Computed values

- InAlN2 [Pna21], reaction: release_N2: the RPA on a reaction (on r²SCAN's orbitals, with some energies from r²SCAN) (remark: from its rivals) reaction energy for N2 release in the random phase approximation 0.15 eV per molecule